{"formula": "solid Zr(hmds)2Cl2", "case": "molecular crystal, space group P212121, 4 formula units per primitive cell, hypothetical packing copied from the Ti analogue", "xc": "r2SCAN+rVV10//rev-vdW-DF2", "remark": "the same calculation in rev-vdW-DF2 missed its lab check on differences between like compounds; the real compound may be bridged, and far less volatile", "vibrationless sublimation energy Δ_subE at 0 K [kJ mol⁻¹]": 117.0, "approximate solid-to-gas enthalpy change at 298 K (static energy change − 2RT) [kJ mol⁻¹]": 112.1}
{"formula": "the sublimation 1/2 Mo2(iPr-amd)2(OAc)2(s) → MoC10H20N2O2(g)", "case": "molecular crystal, space group P-1, 1 formula unit per primitive cell", "xc": "r2SCAN-D4//rev-vdW-DF2", "remark": "the same calculation in rev-vdW-DF2 missed its lab check on differences between like compounds", "vibrationless sublimation energy Δ_subE at 0 K [kJ mol⁻¹]": 345.5, "approximate solid-to-gas enthalpy change at 298 K (static energy change − 2RT) [kJ mol⁻¹]": 340.5}
{"formula": "sublimation of CdCl2", "case": "layered structure, space group R-3m, 1 formula unit per primitive cell", "xc": "PBE0-D4//rev-vdW-DF2", "remark": "the same calculation in rev-vdW-DF2 missed its lab check on differences between like compounds", "vibrationless sublimation energy Δ_subE at 0 K [kJ mol⁻¹]": 177.8, "sublimation enthalpy ΔH_sub at 298 K [kJ mol⁻¹]": 174.3, "D4 dispersion contribution to the static sublimation energy [kJ mol⁻¹]": 59.5}
{"formula": "sublimation Zn2(C6H14NO)2(Et)2(s) → Zn2(C6H14NO)2(Et)2(g) (C6H14NO has SMILES CC([O-])CCN(C)C)", "case": "molecular solid, space group: P-1, formula units per primitive cell: 2", "xc": "r2SCAN-D4//rev-vdW-DF2", "remark": "the same calculation in rev-vdW-DF2 missed its lab check on differences between like compounds; the volume may be wrong, to judge by measurements", "vibrationless sublimation energy Δ_subE at 0 K [kJ mol⁻¹]": 124.1, "sublimation enthalpy ΔH_sub at 298 K [kJ mol⁻¹]": 120.3, "D4 dispersion contribution to the static sublimation energy [kJ mol⁻¹]": 81.2}